amorphous InGaZnO4 of low density (5.53 g/cm³), Zn atom (bonded to 4 O at 1.87 to 2.06 Å), defect-free, quenched sample 1 by HSE06 on r²SCAN geometries (remark: such values missed their lab check; a learned potential made the glass) => ⁶⁷Zn C_Q 22.9 MHz